Simulation summary

Q: What does r²SCAN give for an Au-for-C substitution (Au_C) in Ti2CN (space group I41/amd, No. 141) (ordered phase of the alloy) (remark: not checked against measurements)?
A: The dissolution energy of Au with bulk Au and diamond as reference states is 6.11 eV.

Task: estimate the r²SCAN result for the V_Mo–N complex in MoP (space group P-6m2, No. 187) (N coordination: 3 P + 1 Mo, incl. E_f of the Mo vacancy, μ_N from N2(g), μ_Mo from elemental Mo) (remark: not checked against measurements).
Answer: solution energy without ZPE correction 3.93 eV and heat of solution with zero-point correction 3.95 eV